Simulation summary

1. Mg2Cd2SeTe3 in R3m, no. 160: TASK electron effective mass 0.20 electron masses
2. GaNi2Y in R-3m, no. 166: DFT-HSE06 lowest optical phonon at the zone centre (negative if imaginary) 123.5 cm⁻¹